Simulation summary

compound  system  functional  remark  C 1s BE (vs. E_vac of the adsorbate-free surface, one-point calibration to experiment) [eV]
bare monoclinic HfO2(-111)  C atom (bonded to H and 2 C; one of 4 alike) of intact adsorbed benzotriazole, coverage 0.76 per nm²  r²SCAN ΔSCF on r²SCAN+rVV10 geometries  its lab check passed, but had no case like this; at best metastable, as a reacted form is lower; less sure, as electrons probably drifted into a level that the hole pulls down  290.87
α-cristobalite SiO2 (101) with a trimethylsiloxy grafting density of 2.4 nm⁻² and a surface OH density of 2.4 nm⁻²  C atom (in a molecule with no bond to the surface; bonded to 2 H and 2 C; one of 2 alike) of intact adsorbed butanal, coverage 0.61 per nm²  PBEsol ΔSCF on r²SCAN+rVV10 geometries  its lab check passed, but had no case like this; one of several forms of this termination; at best metastable, as a reacted form is lower  290.12